Calculated properties

amorphous Al2O3 on amorphous SiO2, Al atom (bonded to 4 O at 1.71 to 1.86 Å; 2.3 Å from the defect's centre; 2.8 Å into the amorphous Al2O3 from the interface) at interstitial H (charge +1; 4.0 Å into the amorphous Al2O3 from the interface) in a stack; r²SCAN ΔSCF on HSE06 geometries (remark: atoms' shifts narrowly missed their lab check; one small model of the interface; the frozen core made Al's shifts 12% off in test molecules); core-level Al 2p binding-energy shift (relative to the mean line inside the amorphous Al2O3 without the defect) 1.40 eV